First-principles data

formula, space group, theory, calculated band gap Eg [eV]
VRuNiAu, Pmmm, WC, 0.0
monoclinic La₂YRh₃C₆, C2, DFT-HSE06, 0.0
orthorhombic RbLiCl₂, Cmcm, DFT-HSE06, 6.5
ScBiO4, P2/c, vdW-DF3-opt1, 1.1